Computed values

Compound  Symmetry  System  Theory  Result
CdBiS$_{2}$Br (110) surface  C2/m  slab thickness = 7.8 Å  DFT-PBE  average nearest-neighbor distance 2.590 angstrom; slab thickness between the outermost nuclei 7.135 angstrom; minimum atomic pair distance r$_{min}$ 2.521 angstrom
ScInN2  C2/m  (100) surface, 13.6 Å film  DFT (LDA)  average nearest-neighbor distance 2.216 angstrom; slab thickness between the outermost nuclei 11.38 angstrom; minimum atomic pair distance r$_{min}$ 2.121 angstrom
Cd2HgS2Te  P3m1  (11-20) surface, 4.3 Å film  DFT-r2SCAN  average nearest-neighbor distance 2.524 angstrom; slab thickness between the outermost nuclei 3.159 angstrom; minimum atomic pair distance r$_{min}$ 2.465 angstrom
CoCu (001) surface  P2/m  slab thickness = 12.1 Å  DFT-PBEsol  average nearest-neighbor distance 2.406 angstrom; slab thickness between the outermost nuclei 10.26 angstrom; minimum atomic pair distance r$_{min}$ 2.363 angstrom
geikielite (MgTiO3)  R-3  (0001) surface, 18.5 Å film  DFT-PBEsol  average nearest-neighbor distance 1.895 angstrom; slab thickness between the outermost nuclei 16.56 angstrom; minimum atomic pair distance r$_{min}$ 1.840 angstrom
Li$_{2}$AgAl (110) surface  F$\bar{4}$3m  slab thickness = 11.0 Å  DFT-PBEsol  average nearest-neighbor distance 2.630 angstrom; slab thickness between the outermost nuclei 9.020 angstrom; minimum atomic pair distance r$_{min}$ 2.579 angstrom
YSc$_{2}$In$_{2}$N$_{5}$ (010) surface  Immm  slab thickness = 9.3 Å  DFT-PBEsol  average nearest-neighbor distance 2.248 angstrom; slab thickness between the outermost nuclei 7.171 angstrom; minimum atomic pair distance r$_{min}$ 2.192 angstrom
LiAuSn2  P-3m1  (10-10) surface, 7.4 Å film  DFT (LDA)  average nearest-neighbor distance 2.667 angstrom; slab thickness between the outermost nuclei 5.923 angstrom; minimum atomic pair distance r$_{min}$ 2.643 angstrom
Cr$_{3}$CoS$_{4}$Br$_{4}$  -  sheet  DFT-PBE  average nearest-neighbor distance 2.377 angstrom; thickness excluding van der Waals radii 5.610 angstrom; a 7.003 angstrom; lattice parameter b 9.326 angstrom; average nearest-neighbor distance around Cr (CN = 6) 2.431 angstrom; average nearest-neighbor distance around Co (CN = 6) 2.346 angstrom
Zr$_{4}$CN (010) surface  Cmmm  slab thickness = 3.8 Å  DFT-PBEsol  average nearest-neighbor distance 2.218 angstrom; slab thickness between the outermost nuclei 2.903 angstrom; minimum atomic pair distance r$_{min}$ 2.206 angstrom
scandium orthotantalate (100) surface  Cmmm  slab thickness = 10.1 Å  DFT-PBE  average nearest-neighbor distance 1.950 angstrom; slab thickness between the outermost nuclei 9.453 angstrom; minimum atomic pair distance r$_{min}$ 1.848 angstrom
B1 zirconium(III) nitride (110) surface  -  slab thickness = 6.4 Å  DFT (LDA)  average nearest-neighbor distance 2.154 angstrom; slab thickness between the outermost nuclei 4.629 angstrom; minimum atomic pair distance r$_{min}$ 2.134 angstrom